A dilute Cu solute in VW3C4 (space group P63/mmc) was studied in PBEsol, where its Cu solution energy E_sol equals 2.36 eV, its heat of solution of copper at its solubility limit equals 2.36 eV, its ΔV_rel(Cu) equals 0.7 Å3 and its change in heat of solution ΔH_sol on going from the elemental reference to saturation equals 0.00 eV. A dilute Cu solute in Hf19Os25Ga11 (space group Fmm2) was studied in r2SCAN, where its Cu solution energy E_sol equals 1.28 eV, its heat of solution of copper at its solubility limit equals 1.28 eV, its ΔV_rel(Cu) equals 0.8 Å3 and its change in heat of solution ΔH_sol on going from the elemental reference to saturation equals 0.00 eV. A dilute Cu solute in CoFeN2 (space group I-42d) was studied in r2SCAN, where its Cu solution energy E_sol equals 0.88 eV, its heat of solution of copper at its solubility limit equals 0.88 eV, its ΔV_rel(Cu) equals -0.5 Å3 and its change in heat of solution ΔH_sol on going from the elemental reference to saturation equals 0.00 eV. A dilute Cu solute in FeB3 (space group P21/m) was studied in r2SCAN, where its Cu solution energy E_sol equals 2.74 eV, its heat of solution of copper at its solubility limit equals 2.74 eV, its ΔV_rel(Cu) equals 2.9 Å3 and its change in heat of solution ΔH_sol on going from the elemental reference to saturation equals 0.00 eV. A dilute Cu solute in Ta3B4 (space group Immm) was studied in r2SCAN, where its Cu solution energy E_sol equals 1.42 eV, its heat of solution of copper at its solubility limit equals 1.42 eV, its ΔV_rel(Cu) equals 7.5 Å3 and its change in heat of solution ΔH_sol on going from the elemental reference to saturation equals 0.00 eV. A dilute Cu solute in Nb4WCN4 (space group C2) was studied in r2SCAN, where its Cu solution energy E_sol equals 2.57 eV, its heat of solution of copper at its solubility limit equals 2.57 eV, its ΔV_rel(Cu) equals -2.2 Å3 and its change in heat of solution ΔH_sol on going from the elemental reference to saturation equals 0.00 eV. A dilute Cu solute in Ti9N7 (space group P-1) was studied in r2SCAN, where its Cu solution energy E_sol equals 2.73 eV, its heat of solution of copper at its solubility limit equals 2.76 eV, its ΔV_rel(Cu) equals 0.4 Å3 and its change in heat of solution ΔH_sol on going from the elemental reference to saturation equals 0.02 eV. Within r2SCAN, a dilute Cu solute in Ti3WC4 (space group P63/mmc) is found to have a Cu solution energy E_sol of 3.59 eV, a heat of solution of copper at its solubility limit of 3.59 eV, a ΔV_rel(Cu) of 8.9 Å3 and a change in heat of solution ΔH_sol on going from the elemental reference to saturation of 0.00 eV. A dilute Cu solute in TaNbC (space group Pnma) was studied in PBEsol, where its Cu solution energy E_sol equals 2.75 eV, its heat of solution of copper at its solubility limit equals 2.75 eV, its ΔV_rel(Cu) equals -3.9 Å3 and its change in heat of solution ΔH_sol on going from the elemental reference to saturation equals 0.00 eV. Within r2SCAN, a dilute Cu solute in Zr2TaWC4 (space group R-3m) is found to have a Cu solution energy E_sol of 1.96 eV, a heat of solution of copper at its solubility limit of 1.96 eV, a ΔV_rel(Cu) of 9.7 Å3 and a change in heat of solution ΔH_sol on going from the elemental reference to saturation of 0.00 eV. A dilute Cu solute in TaW3 (space group C2/m) was studied in r2SCAN, where its Cu solution energy E_sol equals 1.87 eV, its heat of solution of copper at its solubility limit equals 1.87 eV, its ΔV_rel(Cu) equals -2.1 Å3 and its change in heat of solution ΔH_sol on going from the elemental reference to saturation equals 0.00 eV. Within r2SCAN, a dilute Cu solute in MnFe2Co (space group I4/mmm) is found to have a Cu solution energy E_sol of -0.17 eV, a heat of solution of copper at its solubility limit of 0.05 eV, a ΔV_rel(Cu) of 1.3 Å3 and a change in heat of solution ΔH_sol on going from the elemental reference to saturation of 0.22 eV. Within r2SCAN, a dilute Cu solute in HfTiN2 (space group R-3m) is found to have a Cu solution energy E_sol of 1.51 eV, a heat of solution of copper at its solubility limit of 1.51 eV, a ΔV_rel(Cu) of -2.8 Å3 and a change in heat of solution ΔH_sol on going from the elemental reference to saturation of 0.00 eV. Within r2SCAN, a dilute Cu solute in Nb5Si3B (space group P63/mcm) is found to have a Cu solution energy E_sol of 0.68 eV, a heat of solution of copper at its solubility limit of 0.93 eV, a ΔV_rel(Cu) of -4.4 Å3 and a change in heat of solution ΔH_sol on going from the elemental reference to saturation of 0.25 eV. Within r2SCAN, a dilute Cu solute in WTcCo2B2 (space group Pmc21) is found to have a Cu solution energy E_sol of 0.82 eV, a heat of solution of copper at its solubility limit of 0.82 eV, a ΔV_rel(Cu) of 1.4 Å3 and a change in heat of solution ΔH_sol on going from the elemental reference to saturation of 0.00 eV. A dilute Cu solute in RhIr8 (space group I4/mmm) was studied in r2SCAN, where its Cu solution energy E_sol equals 0.38 eV, its heat of solution of copper at its solubility limit equals 0.38 eV, its ΔV_rel(Cu) equals -2.0 Å3 and its change in heat of solution ΔH_sol on going from the elemental reference to saturation equals 0.00 eV. A dilute Cu solute in Hf3NbC4 (space group Cmmm) was studied in r2SCAN, where its Cu solution energy E_sol equals 2.81 eV, its heat of solution of copper at its solubility limit equals 2.81 eV, its ΔV_rel(Cu) equals 9.2 Å3 and its change in heat of solution ΔH_sol on going from the elemental reference to saturation equals 0.00 eV. A dilute Cu solute in Zr4GeSi (space group P4/mcc) was studied in r2SCAN, where its Cu solution energy E_sol equals -0.13 eV, its heat of solution of copper at its solubility limit equals 0.25 eV, its ΔV_rel(Cu) equals -2.2 Å3 and its change in heat of solution ΔH_sol on going from the elemental reference to saturation equals 0.38 eV. Within r2SCAN, a dilute Cu solute in CaTa2N2 (space group R-3m) is found to have a Cu solution energy E_sol of 2.73 eV, a heat of solution of copper at its solubility limit of 2.77 eV, a ΔV_rel(Cu) of -0.7 Å3 and a change in heat of solution ΔH_sol on going from the elemental reference to saturation of 0.05 eV. Within r2SCAN, a dilute Cu solute in W4Al (space group I4/m) is found to have a Cu solution energy E_sol of 1.15 eV, a heat of solution of copper at its solubility limit of 1.34 eV, a ΔV_rel(Cu) of -3.2 Å3 and a change in heat of solution ΔH_sol on going from the elemental reference to saturation of 0.19 eV. Within r2SCAN, a dilute Cu solute in TiNbB2 (space group Cmcm) is found to have a Cu solution energy E_sol of 2.32 eV, a heat of solution of copper at its solubility limit of 2.42 eV, a ΔV_rel(Cu) of -3.5 Å3 and a change in heat of solution ΔH_sol on going from the elemental reference to saturation of 0.10 eV. A dilute Cu solute in MnFe4Co6Si (space group C2/m) was studied in r2SCAN, where its Cu solution energy E_sol equals 0.55 eV, its heat of solution of copper at its solubility limit equals 0.55 eV, its ΔV_rel(Cu) equals -1.4 Å3 and its change in heat of solution ΔH_sol on going from the elemental reference to saturation equals 0.00 eV. Within r2SCAN, a dilute Cu solute in Re2B3 (space group P63/mmc) is found to have a Cu solution energy E_sol of 3.14 eV, a heat of solution of copper at its solubility limit of 3.14 eV, a ΔV_rel(Cu) of -0.9 Å3 and a change in heat of solution ΔH_sol on going from the elemental reference to saturation of 0.00 eV. Within r2SCAN, a dilute Cu solute in Fe2Co (space group P-3m1) is found to have a Cu solution energy E_sol of 0.53 eV, a heat of solution of copper at its solubility limit of 0.53 eV, a ΔV_rel(Cu) of 0.4 Å3 and a change in heat of solution ΔH_sol on going from the elemental reference to saturation of 0.00 eV. A dilute Cu solute in ScTi5N4 (space group Pmmm) was studied in r2SCAN, where its Cu solution energy E_sol equals 2.79 eV, its heat of solution of copper at its solubility limit equals 2.86 eV, its ΔV_rel(Cu) equals -0.5 Å3 and its change in heat of solution ΔH_sol on going from the elemental reference to saturation equals 0.07 eV. A dilute Cu solute in VFe3B4 (space group Pmmn) was studied in r2SCAN, where its Cu solution energy E_sol equals 1.21 eV, its heat of solution of copper at its solubility limit equals 1.21 eV and its ΔV_rel(Cu) equals 0.7 Å3. A dilute Cu solute in Ti5B6 (space group Cmmm) was studied in PBEsol, where its Cu solution energy E_sol equals 1.80 eV, its heat of solution of copper at its solubility limit equals 1.95 eV, its ΔV_rel(Cu) equals 8.5 Å3 and its change in heat of solution ΔH_sol on going from the elemental reference to saturation equals 0.15 eV. Within r2SCAN, a dilute Cu solute in ZrTi3N4 (space group Pm-3m) is found to have a Cu solution energy E_sol of 1.21 eV, a heat of solution of copper at its solubility limit of 1.21 eV, a ΔV_rel(Cu) of 0.8 Å3 and a change in heat of solution ΔH_sol on going from the elemental reference to saturation of 0.00 eV. Within r2SCAN, a dilute Cu solute in Mo2C (molybdenum hemicarbide) (space group Pbcn) is found to have a Cu solution energy E_sol of 1.55 eV, a heat of solution of copper at its solubility limit of 1.55 eV, a ΔV_rel(Cu) of -1.9 Å3 and a change in heat of solution ΔH_sol on going from the elemental reference to saturation of 0.00 eV. Within r2SCAN, a dilute Cu solute in HfWSi (space group Pnma) is found to have a Cu solution energy E_sol of 0.06 eV, a heat of solution of copper at its solubility limit of 0.17 eV, a ΔV_rel(Cu) of 0.5 Å3 and a change in heat of solution ΔH_sol on going from the elemental reference to saturation of 0.11 eV. Within r2SCAN, a dilute Cu solute in TaW2Mo (space group Pmma) is found to have a Cu solution energy E_sol of 1.66 eV, a heat of solution of copper at its solubility limit of 1.66 eV, a ΔV_rel(Cu) of -2.3 Å3 and a change in heat of solution ΔH_sol on going from the elemental reference to saturation of 0.00 eV. Within r2SCAN, a dilute Cu solute in Zr2WC3 (space group C2/m) is found to have a Cu solution energy E_sol of 2.23 eV, a heat of solution of copper at its solubility limit of 2.23 eV, a ΔV_rel(Cu) of 9.3 Å3 and a change in heat of solution ΔH_sol on going from the elemental reference to saturation of 0.00 eV.